First-principles data

Rh5HfAs (P4/mmm, #123)
functional: r2SCAN
wavelength (dip in reflectance): 660 nm
reflectance (dip in reflectance): 50 %